Calculated properties

formula & symmetry & case & method & specific surface energy [J/m²] \\
\hline
Ti$_2$Zr$_2$N$_3$(31$\bar{1}$) slab & #12 & terminated by Ti over Zr$_2$N$_3$ & r2SCAN meta-GGA & 1.6 \\
Ti$_6$C$_3$N$_2$(131) slab & #12 & terminated by Ti$_6$C$_3$N$_2$ over Ti$_6$C$_3$N$_2$ & r2SCAN meta-GGA & 1.9 \\
SrHo2S4 & Pnma & (001) surface, ending in S over S and Sr & r2SCAN meta-GGA & 0.7 \\
NbS4 & C2/c & (11-1) surface, ending in 3 S over S & r²SCAN+rVV10 & 0.1 \\
AgAl(SO4)2 & C2/m & (110) surface, ending in half a plane of O over S, half a plane of O and 2 O & r2SCAN meta-GGA & 0.7 \\
W17O47 & P2/m & (10-2) surface, ending in O over O & r2SCAN meta-GGA & 0.8 \\
α-AgF$_2$(100) slab & - & terminated by a half layer of Ag over F & r2SCAN meta-GGA & 0.6 \\
VMgBiO$_5$(10$\bar{1}$) slab & #14 & terminated by a half layer of O over a half layer of O, O, BiMg, O, V, 2 O, V, O, BiMg, O, 2 O, 2 O and O & r2SCAN meta-GGA & 0.7 \\
RhTe & P63/mmc & (10-11) surface, ending in half a plane of Rh over Te & r2SCAN meta-GGA & 0.4 \\
SnSCNF(001) slab & #62 & terminated by S over SnC & r²SCAN+rVV10 & 0.1 \\
Bi$_2$Se(0001) slab & #164 & terminated by Bi over Bi and Se & r²SCAN+rVV10 & 0.3 \\
Sn$_2$Al$_2$Ba$_3$(011) slab & #71 & terminated by a half layer of Ba over Ba and Sn & r2SCAN meta-GGA & 0.8 \\
GaFe$_3$Ge$_2$(10$\bar{1}$1) slab & #191 & terminated by a half layer of Fe over Ge & r2SCAN meta-GGA & 1.8 \\
In$_4$P$_6$S$_{18}$(100) slab & #14 & terminated by 9 S over 3 P & r²SCAN+rVV10 & 0.1 \\
V$_2$SiO$_4$(110) slab & #62 & terminated by 2 O over SiO, O, V and 2 V & r²SCAN+U & 1.7 \\
Ti3Al4C6 & R-3m & (0001) surface, ending in Al over C & r2SCAN meta-GGA & 1.1 \\